hybrid DFT (HSE06) predicts that ErMoO4Br (P-1) (remark: 4f levels left out) has a theoretical bandgap of 3.2 eV. hybrid DFT (HSE06) predicts that orthorhombic BiClF2 (Cmcm) has a theoretical bandgap of 4.5 eV. DFT (r2SCAN) predicts that rhombohedral Dy2Fe3Ni (R-3m) (remark: 4f levels left out) has a theoretical bandgap of 0.0 eV. hybrid DFT (HSE06) predicts that GaSiO3 (P21) has a theoretical bandgap of 1.4 eV. hybrid DFT (HSE06) gives orthorhombic YSbTe (Pnma) a theoretical bandgap of 0.5 eV. hybrid DFT (HSE06) gives orthorhombic SrGeSe2 (Pmc21) a theoretical bandgap of 1.2 eV. hybrid DFT (HSE06) gives orthorhombic Er2GaSe (Cmcm) (remark: 4f levels left out) a theoretical bandgap of 0.0 eV. hybrid DFT (HSE06) predicts that Mg3CdO4 (Pmn21) has a theoretical bandgap of 3.7 eV.